First-principles data

Formula & Case & Theory & Remark & E$_{bind}$ for Fermi energy at the valence band edge (positive = bound) [eV] \\
\hline
hexagonal gallium(III) nitride & (F$_\text{i}$ + H$_\text{i}$) complex & DFT-HSE06 & F_i–H_i(+2) can rearrange into a lower defect; F_i–H_i can rearrange into a lower defect; F_i can rearrange into a lower defect & 0.06 \\